DFT results

Task: estimate the r2SCAN result for ZrMoAl6 (P4/mmm).
Answer: surface energy of the most stable facet and termination 1.43 J m-2 and work function of the most stable termination of the lowest-energy surface 4.19 eV

Task: estimate the r2SCAN+rVV10 result for CdIn2GeAs4 (I-42m).
Answer: surface energy of the most stable facet and termination 0.70 J m-2

Q: What does r2SCAN give for Hf$_4$GaC$_3$ (P6$_3$/mmc)?
A: The surface energy of the most stable facet and termination is 1.95 J m-2 and the work function of the most stable termination of the lowest-energy surface is 4.50 eV.

Q: What does r2SCAN+rVV10 give for ScAlB$_4$ (P6/mmm)?
A: The surface energy of the most stable facet and termination is 1.52 J m-2 and the work function of the most stable termination of the lowest-energy surface is 4.82 eV.

Q: What does r2SCAN+rVV10 give for As4Se3 (R-3m)?
A: The surface energy of the most stable facet and termination is 0.21 J m-2.

Task: estimate the r2SCAN result for La$_2$Rh$_2$In (P4/mbm).
Answer: surface energy of the most stable facet and termination 0.60 J m-2 and work function of the most stable termination of the lowest-energy surface 2.75 eV

Q: What does r2SCAN give for ThMgIn2 (P4/mmm)?
A: The surface energy of the most stable facet and termination is 0.92 J m-2.

Q: What does r2SCAN give for ScOsB$_2$ (Pnma)?
A: The surface energy of the most stable facet and termination is 2.31 J m-2.

Task: estimate the r2SCAN result for TaAlB$_4$ (P6/mmm).
Answer: surface energy of the most stable facet and termination 1.32 J m-2 and work function of the most stable termination of the lowest-energy surface 4.96 eV

Q: What does r2SCAN give for HfCoPt$_2$ (P4/mmm)?
A: The surface energy of the most stable facet and termination is 1.87 J m-2 and the work function of the most stable termination of the lowest-energy surface is 4.91 eV.

Q: What does r2SCAN+rVV10 give for Sc$_4$NiTe (Pnma)?
A: The surface energy of the most stable facet and termination is 0.94 J m-2 and the work function of the most stable termination of the lowest-energy surface is 4.21 eV.

Q: What does r2SCAN give for antiperovskite La$_3$AlN (Pm$\bar{3}$m)?
A: The surface energy of the most stable facet and termination is 0.78 J m-2 and the work function of the most stable termination of the lowest-energy surface is 2.71 eV.